Simulation summary

Within r2SCAN meta-GGA, orthorhombic Ti₃CoIr₂Al₆ (Cmmm, No. 65) (at 10 GPa) is found to have a lattice constant a of 4.010 Å, a lattice constant b of 12.02 Å, a lattice constant c of 6.811 Å, a density of 7.572 g/cm³, a mean distance to the nearest neighbour of 2.544 Å and a shortest distance from Ir to its first shell of neighbours of 2.481 Å. Within r2SCAN meta-GGA, monoclinic KAgO₂ (C2/c, No. 15) is found to have a lattice constant a of 6.751 Å, a lattice constant b of 8.515 Å, a lattice constant c of 5.793 Å, a density of 3.780 g/cm³, a mean distance to the nearest neighbour of 2.176 Å and a β of the conventional cell of 109.2 °. Within HSE06 hybrid DFT, trigonal CsGeO₆I (P312, No. 149) is found to have a lattice constant a of 5.034 Å, a lattice constant c of 6.899 Å, a density of 4.698 g/cm³ and a mean distance to the nearest neighbour of 2.016 Å. Within HSE06 hybrid DFT, monoclinic KRbMg₃GeP₄ (P2, No. 3) (uniaxially strained by +1.2% along [001]) is found to have a lattice constant a of 5.969 Å, a lattice constant b of 5.979 Å, a lattice constant c of 7.747 Å, a density of 2.557 g/cm³, a mean distance to the nearest neighbour of 2.681 Å and a shortest distance from P to its first shell of neighbours of 2.398 Å.